{"formula": "slab of Si(001) with an otherwise unterminated 2×1 surface", "case": "band of the Ge-H stretch of GeH bonded to three Si (one mode per cell) at the reacting site before the step Cl* + H* → HCl(g) (at the two atoms of one dimer (Si-Cl and Ge-H)), cell area 2.4 nm²", "xc": "GGA-PBEsol", "remark": "not checked against measurements; rough, from few k-points", "sum of the two in-plane components of the infrared intensity per cell [km/mol]": 18}
{"formula": "α-cristobalite SiO2(101) slab bearing 4.9 single silanols (≡Si-OH) per square nanometer of surface", "case": "band of the Hf-Cl stretch of Cl bonded to Hf (2 modes per cell) at the reacting site after the step O-HfCl3* + H2S → O-HfCl2(SH)* + HCl (earlier: HfCl4 binds at O-H and loses Cl as HCl), cell area 1.6 nm²", "xc": "GGA-PBEsol", "remark": "not checked against measurements; the product may have lower forms; less sure, as it couples to atoms that were held", "infrared intensity per cell for polarization perpendicular to the surface [km/mol]": 22}